Computed values

PET-OMat-S (machine-learned potential) run on SnHfO4 (Cmmm, #65), (001) plane strained biaxially by -0.75% finished: energy relative to the unstrained structure = 1.444 meV/atom, average in-plane normal stress (+ tensile, − compressive) = -2.447 GPa
GGA-PBE run on BiSbSe2Te, 2D sheet finished: a-axis length = 4.204 Å, mean distance to the closest neighbouring atom = 2.922 Å, z_max − z_min of the atomic positions = 7.240 Å
PET-OMat-S (machine-learned potential) run on tetragonal perovskite strontium hafnate, +2.25% [100] uniaxial strain finished: energy relative to the unstrained structure = 4.598 meV/atom, axial stress under uniaxial loading (tensile positive) = 4.687 GPa
PBE+D3(BJ) run on InLiBr4 (Cmmm, #65) finished: harmonic mean of the directional hole effective masses = 1.180 m_e
HSE06@PBE run on NbTaO5 (I4mm, #107) finished: calculated energy gap = 3.17 eV
rev-vdW-DF2 run on Cd2Si2As3Cl3 (Cm, #8) finished: density of electronic states g(E) within roughly 0.2 eV on either side of the Fermi level = 0.159 states/eV per atom
LDA run on A15 V3Ge (remark: doubtful: it includes the strain energy of another functional's geometry) finished: ΔEf = -0.35 eV atom⁻¹ [observed: formation enthalpy -141.2 kJ/mol (cubic, 298 K)]
GGA-PBEsol run on SnZrO4 (Pc, #7) finished: calculated energy gap = 3.05 eV
GGA-PBE run on TiSnPb2O6 (P4/mmm, #123) finished: wavenumber of the lowest-lying optical phonon at the Brillouin zone centre (negative if imaginary) = -213.2 cm⁻¹
GGA-PBEsol run on CdMoTa2 (Fm-3m, #225) (remark: doubtful) finished: electronic DOS g(EF) = 0.202 states/eV per atom, mean magnitude of the group velocity on the Fermi surface = 2.372 10⁵ m/s
PET-OMat-S (machine-learned potential) run on InCo4Fe2Si (R-3m, #166) finished: ΔEf = -0.15 eV atom⁻¹
LDA run on SbNbBi2I2 (P-6m2, #187) finished: density of electronic states g(E) within roughly 0.2 eV on either side of the Fermi level = 0.724 states/eV per atom